Calculated properties

Calculations on Si-terminated C49-TiSi2(021) with Ni in place of one Si atom 5.1 Å below the surface (axis setting a < c < b) with BEEF-vdW on rescaled rev-vdW-DF2 geometries (remark: the same calculation in rev-vdW-DF2 missed its lab check on pure metals; the real surface would probably be partly covered by its own adatoms) yield a substitutional incorporation energy of Ni from its ferromagnetic elemental solid, with the displaced Si placed in solid Si of 0.14 eV.

Calculations on the P_Si defect 5.0 Å beneath the Si/Ti-terminated (210) surface of TiSi (setting with a > c > b) with r2SCAN+rVV10 on rescaled rev-vdW-DF2 geometries (remark: the same calculation in rev-vdW-DF2 missed its lab check on pure metals) yield a reaction energy of P-for-Si substitution by PH3 gas, with 3/2 H2(g) and solid Si as by-products of -0.70 eV.

With RPBE on rescaled rev-vdW-DF2 geometries, we obtain for substitutional Zr at a lattice site 0.8 Å below the stepped Ru(10-15) surface (remark: the same calculation in rev-vdW-DF2 missed its lab check on pure metals) an E_f(Zr_Ru) with respect to solid Zr and Ru of -1.62 eV and a ΔE_seg (this site minus the equivalent site at 3.9 Å depth) of -1.03 eV.